| formula | symmetry | case | method | remark | conduction band minimum below the vacuum level [eV] | lab value |
|---|---|---|---|---|---|---|
| tetragonal ordered Hf₀.₅Ti₀.₅O₂(100) surface | I4̄m2 | 3.9 Å slab | HSE06 | - | 2.99 | - |
| monoclinic BiSbSeTe₂ | P2/m | 2D sheet, 1 monolayer | HSE06 | - | 4.24 | - |
| rhombohedral ordered In₀.₅Ga₀.₅Se | R3m | 2D sheet, thickness of 3 layers | PBE | doubtful | 4.90 | - |
| ZrPtS2Se2 | - | I substituting for S (next to 1 Pt and 2 Zr) in a sheet, 25% I | LAK | doubtful | 5.19 | - |
| tetragonal ordered Mg₀.₅Zn₀.₅O(110) surface | P4/mmm | 6.4 Å slab | LDA | - | 3.07 | - |
| galena (lead sulphide) | Fm3̄m | (001) surface plane, 11.9 Å slab | WC | - | 3.11 | PbS (Fm-3m): electron affinity 4.6 eV (300 K) |
| trigonal Ga₂AlAsSb₂(112̄0) surface | P3m1 | 8.5 Å slab | HSE06 | - | 3.77 | - |
| 1T-platinum(IV) sulfide | - | 2D sheet, thickness of 4 layers | rev-vdW-DF2 | - | 5.14 | - |